1. CuLi4NI2 (Immm): PET-MAD-S 1.6 (machine-learned potential) minimum optical phonon frequency ω_min at the Γ point (imaginary modes negative) 52.42 cm^-1
2. RbKAuBi (Ama2): PBEsol K0 15 GPa